Simulation summary

Calculations on Y2Ge (space group Cmcm) with DFT-r2SCAN yield an unscreened Drude plasma frequency ħω_p of 1.68 eV, a lowest bare plasma energy over all polarisations of 1.45 eV, an energy of the lowest plasmon mode of 14.27 eV, an opaque-surface solar absorptance α_sol of 50 %, a T_vis of a 10 nm film of 23 % and a width of the energy range where the principal components of Re ε differ in sign of 0.00 eV. With r2SCAN+rVV10, we obtain for USnTe4 (space group Cmc21) a Bader partial charge averaged over U sites of 1.72 e, a Bader partial charge averaged over Sn sites of 0.70 e and a Bader partial charge averaged over Te sites of -0.61 e. Calculations on GaPdHf (space group #190) with DFT-r2SCAN yield a mean interband ε″ (800–2500 nm) of 27. With DFT-r2SCAN, we obtain for Sc6MgPt5 (space group Immm) a Drude plasma frequency of 3.76 eV, a square root of the mean-square Fermi velocity of 3.85 ×10⁵ m/s, a product of resistivity and mean free path of 14.8 ×10⁻¹⁶ Ω m², a lowest free-carrier plasma energy of 3.00 eV, a largest principal plasma frequency of 4.20 eV and a resistivity × MFP along the best axis of 12.4 ×10⁻¹⁶ Ω m². Calculations on Ga2Ag4Sr (space group #65) with DFT-r2SCAN yield a Bader partial charge averaged over Sr sites of 1.42 e, a Bader partial charge averaged over Ag sites of -0.29 e and a Bader partial charge averaged over Ga sites of -0.13 e. Calculations on Au2La3N (space group #15) with DFT-r2SCAN yield an occupation n_2p per N atom of 3.8 and a barycentre of the filled part of the N 2p band referenced to the Fermi energy of -3.14 eV. Calculations on SnScLa2C (space group #123) with DFT-r2SCAN yield a real permittivity ε′ at 633 nm of 6.7 and an ε2 at 633 nm of 16. Calculations on AlZnNi3La (space group #10) with DFT-r2SCAN yield a width of the energy range where the principal components of Re ε differ in sign of 0.00 eV and a mean interband ε″ (800–2500 nm) of 38. With DFT-HSE06, we obtain for Zr2Te2Se (space group P-3m1) a calculated band gap including spin-orbit coupling of 0.00 eV. Calculations on CoAgSe4 (space group #10) with DFT-r2SCAN yield a G-modulus of 33.0 GPa, a Young modulus of 80.9 GPa, a negative ratio of transverse to axial strain of 0.23, a density of 6.45 g/cm³, an inverse volume compressibility of 46.7 GPa and a Ranganathan–Ostoja-Starzewski anisotropy index of 0.89. Calculations on Ga2ZnLa5 (space group #140) with DFT-r2SCAN yield an atomic volume of 29.9 A^3/atom. With r2SCAN+rVV10, we obtain for TaSbSe4 (space group C2/m) a Ta 5d PDOS at EF (states/eV/Ta atom) of 0.60, a Sb 5s PDOS at EF (states/eV/Sb atom) of 0.058, a Sb 5p PDOS at EF (states/eV/Sb atom) of 0.021 and a Se 4p PDOS at EF (states/eV/Se atom) of 0.082. With DFT-r2SCAN, we obtain for AuCuMg4La2 (space group #38) a width of the energy range where the principal components of Re ε differ in sign of 0.00 eV and a mean interband ε″ (800–2500 nm) of 38. Calculations on Y2ScMg6 (space group P6/mmm) with DFT-r2SCAN yield a formation energy of -0.05 eV/atom. With DFT-r2SCAN, we obtain for the 151Eu Mössbauer spectrum of Pd2EuGe (space group #62) a Eu IS vs. EuF3 of -6.6 mm/s, a Mössbauer quadrupole coupling of europium of 12.31 mm/s, a principal component of the electric field gradient at the europium site of 9.79 ×10²¹ V/m² and a (Vxx − Vyy)/Vzz at the Eu site of 0.54. With DFT-HSE06, we obtain for CrRhSnO6 (space group P42nm) a calculated Eg (direct) of 0.18 eV.